Simulation summary

1. low-density non-crystalline InGaZnO4 (mass density 4.75 g/cm³), Ga atom (bonded to 5 O at 1.86 to 2.01 Å), defect-free, quenched sample 4: r²SCAN (remark: such values missed their lab check; a learned potential made the glass; the sign means little, as η is near 1) NQCC C_Q for Ga-71 -8.2 MHz, quadrupole asymmetry parameter η 0.90
2. methylated amorphous SiO2 as a model for SiOCH, with 2.8 Si–CH3 nm⁻² and 1.4 OH nm⁻², Mo(C6H6)2 adsorbed, 1.45 nm² cell, gas at 10 Pa: transition-state theory on optB88-vdW//r²SCAN+rVV10 (remark: not checked against measurements; a structure isn't fully relaxed; one patch of a glass that a learned potential made; the slab may have a lower form) log10 θ_mol,eq (fractional, non-reactive) at 250 °C -5.2
3. HF/β-Si3N4(0001) (adsorbed amount 5.3 nm⁻², surface groups before adsorption: 6.0 F/nm² and 6.0 NH/nm²), 1.50 nm² cell: HSE06//r²SCAN+rVV10 (remark: a rebuilt layer, which a real surface needn't reach) vacuum-referenced VBM of the slab's upper half -6.75 eV, vacuum-referenced CBM projected on the upper half of the slab -0.97 eV
4. gas-phase dissociative ionization e⁻ + SiH3(iPr) → SiH3 + iPr⁺ + 2 e⁻: ωB97M-V//ωB97X-D3(BJ) (remark: not checked against measurements) thermochemical reaction threshold ΔE(0 K) 10.70 eV